First-principles data

fcc Al, vacancy complexed with a Sn substitutional, in the energetically most favorable arrangement on its migration route
functional: RPBE
remark: the same calculation in PBEsol missed its lab check
Ω_rel: 6.4 Å³

reactant complex of the gas-phase abstraction Ir(MeCp)(chd) + Cl → Ir(cyclo[C(CH2)CHCHCHCH])(chd) + HCl, doublet; chd: 1,3-cyclohexadiene
functional: r2SCAN-D4//ωB97X-D3(BJ)
remark: not checked against measurements
relative enthalpy at 298 K (vs. separated reactants): -145.9 kJ mol⁻¹

clean (110) surface of molybdenum, reaction InCp → In* + C5H5* (InCp = (cyclopentadienyl)indium), A = 1.12 nm², P = 10 Pa
functional: transition-state theory on optB88-vdW//r2SCAN+rVV10
remark: r2SCAN+rVV10 missed its lab check on sticking probabilities; a higher saddle may lie on the way; the adsorbed molecule has a nearly broken bond
log10 of the site-normalised net rate (s⁻¹) at 150 °C, parallel reactions not considered: 4.3
log10 of the site-normalised net rate (s⁻¹) at 250 °C, parallel reactions not considered: 4.2
log10 of the site-normalised net rate (s⁻¹) at 350 °C, parallel reactions not considered: 4.2
log10 of the site-normalised net rate (s⁻¹) at 450 °C, parallel reactions not considered: 4.2

EtOH adsorbed on α-cristobalite SiO2(101) with 4.9 single silanols per nm², adsorbed as the whole molecule, 0.61 per square nanometre
functional: rev-vdW-DF2//r2SCAN+rVV10
remark: the same calculation in r2SCAN+rVV10 missed its lab check
adsorption energy (negative if bound): -0.82 eV

isolated Ir adatom on Ir(111) with 0.25 ML of W substituted into the surface layer
functional: r2SCAN+rVV10
remark: not checked against measurements; the program warned about an electronic state; the added element's arrangement is assumed
minimum activation energy for surface diffusion by hopping: 1.000 eV

transition state of the gas-phase protolysis Rh(C2H4)2Cp + CH3OH → Rh(C2H4)2(CH3O) + CpH, singlet reaction channel
functional: ωB97X-D3(BJ)
H-C distance (forming bond): 1.24 Å
forming-bond H-C Mayer BO: 0.66

Cu2O(100) with 5.6 bridging OH/nm² (model of native copper oxide), reaction [C2H5O]* + Hf(NMe2)4 → NMe2* + [C2H5O]Hf(NMe2)3 (Hf(NMe2)4 = tetrakis(dimethylamido)hafnium) at a full inhibitor layer of ethanol (bound by EtOH + OH* → C2H5O* + H2O; 5.6 per nm²), A = 1.43 nm², P = 10 Pa
functional: transition-state theory on rev-vdW-DF2//r2SCAN+rVV10
remark: not checked against measurements; a higher saddle may lie on the way; from a constrained structure, not a true saddle; with estimated vibrations
Arrhenius activation energy referenced to the adsorbed state at 250 °C: 2.32 eV
log10(k/s⁻¹) from the adsorbed state at 250 °C: -12.4
log10 of the reactive uptake coefficient at 250 °C: -27.6

scandium monovacancy on the mixed scandium–silicon termination of CrB-type ScSi(001), bulk-truncated surface
functional: DFT (r2SCAN)
remark: not checked against measurements; a lower path may exist
Vineyard prefactor for hopping across [100]: 18 THz
magnitude of the imaginary frequency at the saddle point, across [100]: 2.5 THz

monoclinic Ni3Te2 in No. 11, geometry optimized at the r²SCAN level, axis convention b < a < c
functional: HSE06 + Boltzmann transport with a constant relaxation time
remark: the same calculation in r2SCAN missed its lab check on Hall coefficients for a constant mean free path; a component's sign depends on the scattering that is assumed
ordinary ⟨RH⟩ (295 K, B → 0, orientation average): 1.30 ×10⁻¹⁰ m³/C

monoclinic ZrO2, O-site vacancy complexed with a Cl dopant on an O site, lowest-energy configuration for each charge state
functional: hybrid DFT (HSE06)
remark: the supercell may bias an open shell's anisotropy; not checked against measurements
lowest diagonal component of the elastic dipole tensor in its principal axes, for charge state +2 and a Fermi level at the valence band edge (positive if it swells the crystal): 1.1 eV
elastic dipole P_mid (intermediate eigenvalue, positive for outward expansion of the crystal), charge +2, EF = VBM: 6.1 eV
P_max(q = +2, EF = E_VBM), largest eigenvalue of the elastic dipole tensor (positive = expansion): 15.4 eV

H atom transfer from adsorbed AlH2(CH3) to the Al-terminated Al3Ta(110) surface, leaving AlH(CH3)*
functional: harmonic transition-state theory on RPBE//rev-vdW-DF2
log10(k1/s⁻¹), forward step, T = 200 °C: 6.7
log10(k1/s⁻¹), forward step, T = 300 °C: 8.0
log10(k1/s⁻¹), forward step, T = 400 °C: 8.9
log10 γ at 300 °C, γ = reaction probability per gas-surface collision: 0.0

an isolated pair of neutral Ag and Bi atoms, lowest electronic state found, classical scattering by the repulsive part of the potential, by centre-of-mass energy
functional: scalar-relativistic r2SCAN
remark: not checked against measurements
MTCS at 100 eV: 5.84 Å²
MTCS at 300 eV: 3.87 Å²
MTCS at 1000 eV: 2.23 Å²
MTCS at 3000 eV: 1.25 Å²

gaseous IrMe2⁺, triplet, cation of: dimethyliridium
functional: ωB97X-D3(BJ)
zero point energy (ZPE): 1.952 eV

amorphous SrTiO3, reaction Sr-O + H2O → Sr-OH + H-O of one molecule with one Sr-O bond, at one 2.41 Å bond picked for a low product, with the attacked Sr bonded to 7 O, and the leaving O to 1 Ti and 3 Sr at angles of 98°, 112° and 116° to the bond, with the molecule beside it, before it reacts
functional: r2SCAN+rVV10
remark: a learned potential made the glass; other bonds change too
separation between the Sr under attack and the departing O: 2.47 Å
distance of the molecule's oxygen atom from the attacked strontium atom: 2.45 Å
distance between the attacking molecule's oxygen and the transferring hydrogen: 1.09 Å
distance d(O–H) between the leaving and transferred atoms: 2.55 Å

amorphous InGaO_x (In/Ga = 1/2), O atom (bonded to 2 In and 2 Ga; 3.40 Å from the defect) at an O vacancy holding one H (charge -1; as H on metal; the missing O was bonded to 1 In and 3 Ga; nearest metals In at 2.0 Å, Ga at 2.1 Å, Ga at 2.2 Å, Ga at 2.4 Å and Ga at 3.2 Å)
functional: DFT (r2SCAN)
remark: such values missed their lab check; a learned potential made the glass; metals trap two of the electrons, and in HSE06 such forms are almost never as stable as charge +1
¹⁷O quadrupolar coupling constant C_Q: 4.05 MHz
EFG tensor asymmetry: 0.39

biaxially strained H-covered Si(001)-(2×1), ε = +1.5%, reaction GeH4(g) + H* → GeH3* + H2(g) (exchange with a surface group; the molecule's Ge atom gives one of its own H atoms to the leaving group, and takes the surface's) at a surface Si atom, surface supercell of 2.44 nm²
functional: HSE06-D3(BJ)//r2SCAN+rVV10
remark: not checked against measurements; a lower path may exist
activation energy from the adsorbed state: 2.23 eV
apparent activation energy (TS relative to the separated reactants): 1.92 eV
backward barrier from the adsorbed products: 2.38 eV
ΔE‡_overall, largest rise from any state to a subsequent one, desorption step included: 2.23 eV

isolated neutral Mg–Ta atom pair, lowest electronic state found, unrestricted calculation
functional: scalar-relativistic LDA
remark: unlike r2SCAN's
net number of unpaired electrons at 0.3 Å: 1
net number of unpaired electrons at 0.6 Å: 1
net number of unpaired electrons at 1.2 Å: 3
net number of unpaired electrons at 1.3 Å: 3
net number of unpaired electrons at 2.6 Å: 3

hydrogen outdiffusion at the ruthenium (10-10) surface, 1.4 H/nm², most stable site at 2.15–4.3 Å depth → most stable site at depth ≤ 2.15 Å
functional: BEEF-vdW on rescaled rev-vdW-DF2 geometries
overall activation energy (no ZPE): 0.68 eV

gas-phase dissociation VO(OMe)2 → VO(OMe) + OCH3
functional: B2GP-PLYP-D3(BJ)//ωB97X-D3(BJ)
remark: not checked against measurements
BDE at 0 K: 4.53 eV

TaBr4 surface species on a TaSi2(10-12) slab with silicon termination
functional: detailed balance with unit sticking on RPBE//rev-vdW-DF2
remark: the same calculation in rev-vdW-DF2 missed its lab check on binding energies
log10(k_des/s⁻¹) at 200 °C: 4.3
log10(k_des/s⁻¹) at 300 °C: 6.7
log10(k_des/s⁻¹) at 400 °C: 8.3

Ru adatom on the CsCl-type RuSi(211) surface with mixed Ru/Si termination, bulk-truncated surface
functional: RPBE + transition-state theory with r2SCAN vibrations
remark: the same calculation in r2SCAN missed its lab check on pure metals' adatoms; its lowest form is Ru on Si's site plus Si adatom; a lower path may exist; uses lower magnetic states in which it wasn't relaxed; this ideal face wouldn't be stable in equilibrium
base-10 logarithm of the defect diffusion coefficient (cm²/s) across [01-1] at 300 °C: -15.2
log10 surface mass diffusivity δD [cm³/s], stoichiometric crystal, across [01-1], 100 °C: -56.7
log10 surface mass diffusivity δD [cm³/s], stoichiometric crystal, across [01-1], 300 °C: -40.1
log10 surface mass diffusivity δD [cm³/s], stoichiometric crystal, across [01-1], 400 °C: -35.4

NiAl in Pm-3m, under a constant hydrostatic tension of 2 GPa, in tension along [111], other stresses relaxed, stress and strain counted from the hydrostatic state
functional: DFT (r2SCAN)
remark: past the first instability in r2SCAN
smallest nickel–aluminum separation at maximum stress between atoms that were neighbours at zero strain: 2.46 Å
maximum Ni–Al bond length at peak stress (bonds as defined in the unstrained crystal): 3.11 Å
shortest Ni–Ni bond length at peak stress among bonds present in the unstrained crystal: 3.05 Å
d_max(Ni–Ni) at peak stress over the neighbour pairs of the undeformed lattice: 3.05 Å
shortest Al–Al bond length at peak stress among bonds present in the unstrained crystal: 3.05 Å
d_max(Al–Al) at peak stress over the neighbour pairs of the undeformed lattice: 3.05 Å

Si2ON2 in Cmc21, Ta on Si's site
functional: hybrid DFT (HSE06)
remark: this charge state isn't settled
r_min(Ta–O), charge state q = +1: 1.84 Å
off-centre displacement of the Ta atom at charge +1: 0.12 Å
r_min(Ta–O), charge state q = 0: 1.87 Å
off-centre displacement of the Ta atom at charge 0: 0.23 Å
r_min(Ta–O), charge state q = -2: 1.79 Å
off-centre displacement of the Ta atom at charge -2: 0.69 Å

amorphous InGaZnO4 of low density (5.24 g/cm³), defect-free
functional: DFT (r2SCAN)
remark: such values missed their lab check, which had only other elements; a learned potential made the glass
mean absolute ¹¹⁵In quadrupolar coupling constant C_Q averaged over 8 quenched samples: 217 MHz
site-averaged absolute QCC (C_Q) of In-115, minimum among 8 quenched structures: 206 MHz
site-averaged absolute QCC (C_Q) of In-115, maximum among 8 quenched structures: 226 MHz
scatter (1σ) of the mean size of the quadrupole coupling C_Q of ¹¹⁵In (over 8 quenched samples): 7 MHz

amorphous InGaO_x (In/Ga = 3/1), O atom (bonded to 4 In; 3.49 Å from the defect) at interstitial H (charge -1; as H on metal; nearest metals In at 1.8 Å, In at 2.1 Å, In at 3.1 Å, In at 3.5 Å and In at 3.7 Å)
functional: LAK on r2SCAN geometries
remark: such values missed their lab check; a learned potential made the glass; usually not the lowest form at this charge
¹⁷O quadrupolar coupling constant C_Q: 1.55 MHz

amorphous InGaZnO_x (In/Ga/Zn molar ratio 1/1/4), hydroxyl's H at an O vacancy holding two H (charge +2)
functional: DFT (r2SCAN)
remark: such values missed their lab check, which had only other elements; a learned potential made the glass
mean magnitude of the ²H quadrupolar coupling constant C_Q over 4 sites: 0.262 MHz
min. absolute ²H QCC (C_Q, 4 sites): 0.246 MHz
magnitude of the ²H NQCC C_Q, highest of 4 sites: 0.273 MHz
1σ width of the distribution of ²H quadrupolar coupling (C_Q) magnitudes over 4 sites: 0.012 MHz

gas-phase reaction Ni(Me-amd)2 → Ni(Me-amd)(CH3) + CH3NCNCH3, Me-amd: N,N'-dimethylacetamidinate
functional: ωB97M-V//PBE0-D3(BJ)
remark: not checked against measurements; unsure, as CCSD(T) disagrees; a ground state's spin is unsure
enthalpy of reaction at 298 K: 234.7 kJ mol⁻¹

Rh–ligand bond breaking in Rh(CH3CH(CH2)CH3)Cl2* to produce RhCl2* + CH3CH(CH2)CH3* on the Al/Rh-terminated RhAl(110) slab
functional: harmonic transition-state theory on RPBE//rev-vdW-DF2
log10(k1/s⁻¹), forward step, T = 200 °C: 1.8
log10(k1/s⁻¹), forward step, T = 300 °C: 3.7
log10(k1/s⁻¹), forward step, T = 400 °C: 5.1
base-10 logarithm of the per-site reverse rate constant in s⁻¹ at 300 °C and unit coverages: 2.1

hydroxylated wurtzite ZnO(0001), with 5.6 bridging OH per nm², Si atom (in Cl3Si; bonded to 3 Cl, and to O of the surface) of reacted SiCl4 (split into Cl3Si (on O) and Cl (on Zn)), coverage 0.92 per nm²
functional: HSE06 ΔSCF on r2SCAN+rVV10 geometries
remark: not checked against measurements; the slab has an unscreened polarization field; other products may be lower
Si 2p3/2 binding energy shift relative to Si bonded to 4 Cl in gas-phase SiCl4: -3.72 eV

α-Ga2O3, Pd dopant on a Ga site
functional: hybrid DFT (HSE06)
remark: less sure for a partly filled d or f shell; the host's gap may be too narrow
donor level (+1/0) above Ev: 2.72 eV
donor level (+1/0) below Ec: 1.92 eV
acceptor level (0/-1) above Ev: 3.20 eV
acceptor level (0/-1) below Ec: 1.44 eV

a shorted capacitor of polar (Pca21) Hf0.5Zr0.5O2 (111) between Ru(0001) electrodes, 6 cation planes thick, ordered alloy, hcp Ru strained to fit the film, abrupt single-domain model, polarization counted from cubic fluorite, with 1/2 F added for each outermost cation at its top interface, polarized toward the top interface
functional: PBEsol with a finer k-mesh on r2SCAN+rVV10 geometries
remark: the same calculation in HSE06 missed its lab check
electron barrier height for polarization directed away from the interface: 1.61 eV
n-type SBH (polarization into the interface): 1.83 eV
hole Schottky barrier height with polarization pointing away from the interface: 2.46 eV
hole barrier height for polarization directed toward the interface: 2.24 eV

amorphous Ga-Zn oxide (Ga:Zn = 1:2), Zn atom (neighbours O at 1.96, 1.98, 1.99 and 2.02 Å; nearest metal Zn at 2.91 Å; 2.9 Å from the defect) at interstitial H (charge 0; as H on metal; nearest metals Zn at 1.6 Å, Zn at 1.7 Å, Ga at 2.6 Å, Zn at 2.7 Å and Zn at 2.9 Å)
functional: HSE06 on r2SCAN geometries
remark: a learned potential made the glass; the structure isn't a minimum in HSE06; the isotropic part lacks core polarization; this form is never the stable one in HSE06
A_iso(⁶⁷Zn): -8.5 MHz
smallest-magnitude ⁶⁷Zn A-tensor principal component: -8.0 MHz
intermediate-magnitude principal value of the ⁶⁷Zn hyperfine tensor: -8.5 MHz
principal value of A(⁶⁷Zn) with the largest magnitude: -9.1 MHz